Simulation summary

crystal; case; theory; Cl-H distance in the transition state (breaking bond) [Å]; magnitude of the transition state's imaginary frequency (rigid slab) [cm-1]; net Bader charge on the adsorbate in the transition state [e]; zero-point correction to the forward barrier [eV]
the reaction HCl* → Cl* + H* on Si-terminated NiSi2(111) precovered with 15.6 Ni per nm²; 1.15 nm² cell; rev-vdW-DF2; 1.51; 340; -0.20; -0.11